Calculated properties

Formula & System & Method & Remark & Transition-state energy relative to the isolated neutral site and gas-phase NH$_{3}$ [eV] \\
\hline
an O vacancy near the interface of SiO2 on Si0.5Ge0.5(001) strained to Si & 0.9 Å into the Si0.5Ge0.5 from interface 1, total charge 0, reaction: among the atoms of Si-Si + NH3, a step that breaks N-H and forms Si-H & hybrid DFT (HSE06) & one path at one site in one model; a more direct path may be much lower; not checked against measurements & 0.31 \\